Computed values

Compound  Space group  Method  Result
Al3ReO8  Cmmm  DFT (r2SCAN)  E$_{f}$ -2.63 eV atom⁻¹
andalusite-type Al$_{2}$GeO$_{5}$  -  G0W0 with spin-orbit coupling  calculated E$_{gap}$ 7.18 eV